alpha-quartz O₂Si, nitrogen replacing oxygen, net charge +1, spin quantum number 1, approx. C1 local symmetry by r²SCAN on HSE06 geometries (remark: such values missed their lab check; HSE06, which gave the structure, may spread the hole too far; not corrected for spin contamination) -> spin-spin dipolar zero-field splitting parameter D 48730 MHz, absolute value of the rhombic ZFS parameter E (spin-spin part) 283 MHz
4H-SiC (P63mc), Mg on Si's site next to a vacancy of Si, 4H polytype, charge +1, spin 3/2, on the quasi-cubic site of Si and the quasi-cubic site of Si, about C1 symmetry by r²SCAN on HSE06 geometries (remark: such values missed their lab check; a state with opposed spins is lower; the ground state is unsure; not corrected for spin contamination; values under 150 MHz may be the supercell's) -> spin-spin dipolar zero-field splitting parameter D -1107 MHz, absolute value of the rhombic ZFS parameter E (spin-spin part) 44 MHz